Simulation summary

r2SCAN with HSE06 band edges run on BiPO₄ in P2₁/m, Tb_Bi defect, at the chemical potential limit most favorable to the defect (remark: further charges may be stable) finished: formation energy at the VBM for charge state 0 = 0.47 eV
r2SCAN with HSE06 band edges run on monoclinic HfO₂ in P2₁/c, As_O defect, site 4e, (x, y, z) = (0.43, 0.17, 0.66), μ limit with the lowest defect E_form (remark: further charges may be stable) finished: formation energy at the VBM for charge state +3 = -3.76 eV, formation energy at the VBM for charge state +1 = 1.36 eV, formation energy at the VBM for charge state 0 = 4.82 eV, formation energy at the VBM for charge state -1 = 8.24 eV
r2SCAN with HSE06 band edges run on Ca₃SeS₂ in P3̄m1, F_S defect, at the chemical potential limit most favorable to the defect finished: formation energy at the VBM for charge state +1 = -1.74 eV, formation energy at the VBM for charge state 0 = 1.32 eV
r2SCAN with HSE06 band edges run on Ca₃BN₃ in P4/mmm, B_N defect, Wyckoff site 2g, x = 0, y = 0, z = 0.33, growth conditions minimizing the defect's E_form (remark: further charges may be stable) finished: formation energy at the VBM for charge state -1 = 3.02 eV, formation energy at the VBM for charge state -2 = 3.75 eV